LiNbO3-type MgTiO₃, temperature: 300 | DFT (r2SCAN) | 4ph scattering rate Γ_4ph normalised by the total rate for heat-carrying modes at 300 K (BTE with r2SCAN force constants): 4 % | Λ at κ_cum/κL = 0.5 (r2SCAN phonon BTE, 300 K): 31.0 nm